Simulation summary

Ca5As7P [Cm, no. 8] was studied in hybrid DFT (HSE06) (remark: doubtful: it includes the strain energy of another functional's geometry), where its energy of mixing from Ca5P8 and Ca5As8 in the C2/m structure equals -9.369 meV/atom.